Calculated properties

Within r2SCAN+rVV10, the band of the Hf-N stretch of NH bonded to C and Hf (one mode per cell) at the reacting site after the step O-HfCl3* + MeNH2 → O-HfCl2(NHMe)* + HCl (earlier: HfCl4 binds at O-H and loses Cl as HCl) on α-cristobalite SiO2(101) with 4.9 single silanols per nm² (1.6 nm² cell) (remark: such values missed their lab check in r2SCAN+rVV10; the product may have lower forms; less sure, as it couples to atoms that were held) is found to have a harmonic wavenumber of 478 cm-1 and a harmonic wavenumber with D in place of H of 446 cm-1.